First-principles data

L12-ordered CoPd3 / r2SCAN meta-GGA / mean atomic volume 14.2 Å3/atom